Computed values

Q: What does r2SCAN molecular dynamics give for the recoil ejection of ZnCl from the surface of amorphous InGaZnO4 bearing OH, reconstructed and then loaded with 3.4 HCl per square nanometre (single trajectory, recoil energy 5.227 eV, whole ZnCl group kicked along the outward surface normal, 2 Zn–O bonds to the surface, group's Zn atom 1.08 Å below the topmost atom, 1.16 nm² cell, 0 K) (remark: may be off, as the trajectory didn't conserve energy well; a learned potential made the glass)?
A: The outgoing polar angle θ_out of ZnCl(OH) at the point of escape is 43 degrees, the in-plane COM kinetic energy of the outgoing ZnCl(OH) as it escapes the surface is 0.35 eV, the kinetic energy of ZnCl(OH) in its center-of-mass frame as it clears the surface is 0.57 eV, the kinetic energy of the substrate when the ZnCl(OH) group clears the surface is 0.49 eV and the max. displacement in the slab as the ZnCl(OH) group gets clear is 0.68 Å.